Task: estimate the OFR2 result for PbPt4Si3Ti4 (space group #121) (remark: doubtful).
Answer: CBM effective mass 0.68 mₑ

Task: estimate the r2SCAN+rVV10 result for Bi2CoO6 (space group #162) (+0.8% strain applied along the [0001] axis).
Answer: V/N 12.4 Å³/atom

Q: What does LDA give for CoSiSn (space group #216)?
A: The V/N is 15.4 Å³/atom.

Task: estimate the PBEsol result for Mo3Ti5 (space group #65).
Answer: V/N 15.7 Å³/atom

Q: What does r2SCAN+SOC give for TiIrRhIn (space group I-4m2)?
A: The ΔE_f is -0.72 eV per atom.

Task: estimate the rVV10 result for PtH2Br2 (space group Cmmm).
Answer: B_0 27 GPa

Task: estimate the r2SCAN result for ZnCd3Zr4Bi4 (space group I4mm).
Answer: V/N 24.7 Å³/atom

Q: What does SG4 give for Hg7S3SeTe3 (space group #160)?
A: The calculated bandgap energy is 0.00 eV.

Task: estimate the PET-MAD-S 1.6 (machine-learned potential) result for Si6TiV2 (space group #21).
Answer: modulus of rigidity (Hill average) 145.4 GPa, VRH-averaged elastic modulus E 335.1 GPa, Poisson's ratio (Voigt–Reuss–Hill average) 0.152, polycrystalline longitudinal elastic wave velocity v_l 8.801 km s⁻¹, v_t (polycrystal) 5.637 km s⁻¹ and θ_D from elastic constants 787.5 K

Task: estimate the r2SCAN result for NiPt7 (space group #225) (ε_biax = +1% in the (001) plane) (remark: doubtful: the differences between the cells may be largely numerical noise or rounding; without LO-TO splitting).
Answer: highest-frequency Γ mode without LO–TO splitting 201 cm-1

Task: estimate the SevenNet-0 (machine-learned potential) result for L12 Fe3Ge (-3% strain applied along the [111] axis) (remark: without LO-TO splitting).
Answer: highest-frequency Γ mode without LO–TO splitting 232 cm-1

Task: estimate the rVV10 result for Ba2Br3I (space group #115).
Answer: maximum phonon frequency at Γ (simulation cell) 112.3 cm-1 and enthalpy of mixing ΔH_mix from the Fm-3m end members BaI2 and BaBr2 18.57 meV/atom

Task: estimate the r2SCAN result for TlCdRhCl6 (space group P312) (+1% biaxial strain in the (10-10) plane).
Answer: lowest Γ-point phonon frequency excluding acoustic modes (imaginary reported as negative) 31.19 cm-1

Task: estimate the rVV10 result for CdI6Pb2 (space group #12) (in the unit cell of MgPb2I6) (remark: without LO-TO splitting).
Answer: highest-frequency Γ mode without LO–TO splitting 116 cm-1

Q: What does PBEsol give for LiAgGa2Se4 (space group I-42m) (remark: without LO-TO splitting)?
A: The highest-frequency Γ mode without LO–TO splitting is 374 cm-1.

Task: estimate the PBEsol result for AgCl4Li3 (space group #121).
Answer: lowest Γ-point phonon frequency excluding acoustic modes (imaginary reported as negative) 52.83 cm-1

Task: estimate the r2SCAN+SOC result for Hf3InSc5 (space group #44).
Answer: calculated bandgap energy 0.00 eV

Q: What does PBEsol+DMFT give for L12 InNi3?
A: The highest long-lived on-site d-electron moment in the paramagnetic (PM) phase is 0.198 Bohr magnetons, the maximum short-time (τ = 0) d-shell moment is 1.000 Bohr magnetons and the m*/m_band is 1.907.

Task: estimate the PBEsol result for AuMoTa (space group #65).
Answer: ΔE_f -0.06 eV per atom

Q: What does PBEsol give for Ga4PtRu2 (space group #139)?
A: The C33 is 270.4 GPa, the C44 is 87.06 GPa, the Poisson's ratio (Voigt–Reuss–Hill average) is 0.326, the polycrystalline longitudinal elastic wave velocity v_l is 5.071 km s⁻¹, the v_t (polycrystal) is 2.576 km s⁻¹ and the θ_D from elastic constants is 347.9 K.

Task: estimate the HSE06+BSE result for anti-Ruddlesden-Popper I2Na4O.
Answer: ground-state direct-exciton binding energy 0.588 eV, energy of the first bright exciton 3.089 eV and n(589 nm) with excitonic effects 2.073

Task: estimate the r2SCAN result for Mg5SSe4 (space group #139) (remark: without LO-TO splitting).
Answer: highest-frequency Γ mode without LO–TO splitting 326 cm-1

Q: What does PET-MAD-S 1.6 (machine-learned potential) give for Zr2Se (space group P63/mmc) (+1% biaxial strain in the (11-20) plane)?
A: The lowest Γ-point phonon frequency excluding acoustic modes (imaginary reported as negative) is 66.13 cm-1.

Q: What does vdW-DF-cx+U give for BCuHgS4Zn (space group #82) (remark: doubtful: the cell and its end members may not have kept one structure)?
A: The enthalpy of mixing ΔH_mix from the I-4 end members CuHg2BS4 and CuZn2BS4 is -16.01 meV/atom.